{"compound": "ZnV2O6", "space_group": "C2", "system": "uniaxial strain ∥ [100]: -2%", "method": "PBEsol", "remark": "doubtful", "tension-positive uniaxial stress [GPa]": 0.055}
{"compound": "BaCu3O4", "space_group": "Cmmm", "system": "uniaxial strain ∥ [001]: +0.75%", "method": "r²SCAN", "tension-positive uniaxial stress [GPa]": 0.479}
{"compound": "ordered Nb3In0.5Ga0.5", "space_group": "Pm-3", "system": "uniaxial strain ∥ [111]: -1.2%", "method": "r²SCAN", "tension-positive uniaxial stress [GPa]": -1.306}
{"compound": "Sb2PTe3", "space_group": "Cm", "system": "uniaxial strain ∥ [001]: +0.5%", "method": "SevenNet-0+D3(BJ) (machine-learned potential)", "remark": "doubtful: the cells may differ in a second way, such as a distortion that only some of them made, so their differences needn't come from the stated change", "tension-positive uniaxial stress [GPa]": -0.206}
{"compound": "Al3Cu4", "space_group": "I4/mmm", "system": "uniaxial strain ∥ [001]: +0.5%", "method": "PBEsol", "remark": "doubtful", "tension-positive uniaxial stress [GPa]": 0.743}
{"compound": "CaRh3Ge2", "space_group": "P6/mmm", "system": "uniaxial strain ∥ [0001]: -3%", "method": "HSE06", "tension-positive uniaxial stress [GPa]": -5.841}
{"compound": "Ga7N3As3Sb", "space_group": "Imm2", "system": "uniaxial strain ∥ [100]: +2%", "method": "PBEsol", "tension-positive uniaxial stress [GPa]": 1.480}
{"compound": "Lu3ScSb4", "space_group": "Pm-3m", "system": "uniaxial [111] strain of +3%, laterally clamped", "method": "PBEsol", "tension-positive uniaxial stress [GPa]": 2.659}
{"compound": "antiperovskite Ti3AlN", "system": "uniaxial strain ∥ [001]: +1.2%", "method": "r²SCAN", "tension-positive uniaxial stress [GPa]": -0.765}
{"compound": "LaCuGa3", "space_group": "I4mm", "system": "uniaxial strain ∥ [110]: -1%", "method": "PBEsol", "remark": "doubtful", "tension-positive uniaxial stress [GPa]": -1.292}
{"compound": "Ir3Co", "space_group": "I4/mmm", "system": "uniaxial [001] strain of +2%, laterally clamped", "method": "PBEsol", "tension-positive uniaxial stress [GPa]": 10.61}
{"compound": "Bi2SbTe3", "space_group": "P-3m1", "system": "-4.5% uniaxial strain along [0001], other dimensions held", "method": "vdW-DF3-opt1", "tension-positive uniaxial stress [GPa]": -2.960}
{"compound": "ordered In0.6Ga0.4As0.6Sb0.4", "space_group": "I-4m2", "system": "uniaxial [100] strain of -2.4%, laterally clamped", "method": "TM", "tension-positive uniaxial stress [GPa]": -2.400}
{"compound": "HfO2", "space_group": "Pca21", "system": "-2.25% uniaxial strain along [001], other dimensions held", "method": "PBEsol", "tension-positive uniaxial stress [GPa]": -8.603, "direction-averaged hole mass m_h (harmonic mean) [m_e]": 1.943}
{"compound": "Co2PtPd", "space_group": "P4/mmm", "system": "uniaxial strain ∥ [001]: -0.5%", "method": "SevenNet-l3i5 (machine-learned potential)", "tension-positive uniaxial stress [GPa]": -0.876}
{"compound": "W3Au", "space_group": "Pm-3n", "system": "uniaxial strain ∥ [111]: -1.6%", "method": "r2SCAN+SOC", "tension-positive uniaxial stress [GPa]": -1.305}
{"compound": "Ag2Cu4Pt", "space_group": "Imm2", "system": "uniaxial strain ∥ [100]: +1.2%", "method": "EAM (force field)", "remark": "doubtful: it relaxed to a cell whose proportions differ from the given one's by over 8%", "tension-positive uniaxial stress [GPa]": -0.198}
{"compound": "Ca2Ti2SnO8", "space_group": "C2/m", "system": "uniaxial [001] strain of +3%, laterally clamped", "method": "r²SCAN", "tension-positive uniaxial stress [GPa]": 7.548}
{"compound": "C10H18Br2N4S2Sn", "space_group": "P-1", "system": "uniaxial strain ∥ [010]: -2.4%", "method": "r2SCAN+D3(BJ)", "tension-positive uniaxial stress [GPa]": -0.576}
{"compound": "Bi2WO6", "space_group": "C2/m", "system": "uniaxial [010] strain of -4.5%, laterally clamped", "method": "r²SCAN", "tension-positive uniaxial stress [GPa]": -17.08}